Simulation summary

When TeS3 (space group R-3c) is calculated with DFT (PBEsol), the density of states within about 0.2 eV of the Fermi level is 0.489 states/eV per atom.
When ordered Ge0.375Si0.625 (space group P-4m2, No. 115) is calculated with DFT (PBEsol), the bulk modulus is 84 GPa.